KLaHf2O6 in Pmm2, at the lattice parameters of KLaTi2O6
functional: PBE+U
computed VBM–CBM gap: 3.67 eV

SrNaIn2 in Fm-3m, -2.4% strain along the [110] axis, no transverse cell relaxation
functional: PBE
avg. NN distance rNN: 3.348 angstrom
d_min(In–first shell): 3.337 angstrom
longest In–neighbour distance in the first coordination sphere: 3.435 angstrom

Cd3Hg2S3Se2 in R3m, -1% biaxial strain in the (0001) plane
functional: PBEsol+D3
strain energy per atom: 1.589 meV per atom
mean biaxial stress (tension positive): -0.981 GPa

GeSiO4 in Cmmm, (001) in-plane biaxial strain of +3%
functional: HSE06@PBE
computed Eg (direct): 4.675 eV